Computed values

Q: What does PET-OMat-S+D3(BJ) (machine-learned potential) give for Ga2B2AsPSb2 (C2, no. 5)?
A: The longitudinal sound velocity vl (polycrystalline) is 5.331 km s⁻¹, the polycrystalline shear wave velocity is 3.111 km s⁻¹ and the θD from the mean sound velocity is 382.1 K.